Simulation summary

Crystal  Symmetry  System  Method  Remark  Total magnetization of the cell [Bohr magnetons]  Maximum atom-resolved spin moment [Bohr magnetons]
wolframite-type MnMoO₄  -  substitutional Cr on the Mo site, 1 out of 4  RPBE+U  -  2  3.663
LuScSi₂O₇  C2, no. 5  substitutional N on the O site (site 3 of 4), 1 out of 21  GGA-PBE  -  0.999  0.504
Li4GeO4  Cmcm  neutral Ge vacancy, 36-atom cell  GGA-PBEsol  -  4  0.748
WMoS2Se2  Pm  Ta substituting for Mo (site 2 of 2), 1 in 4  r2SCAN+D3(BJ)  doubtful  0.185  0.026